Calculated properties

formula  symmetry  method  plasma energy of the free electrons [eV]
CuHgS2  I-42d  r2SCAN, from the optical spectrum  3.48
LiNiIn2  Fm-3m  r2SCAN, from the optical spectrum  6.77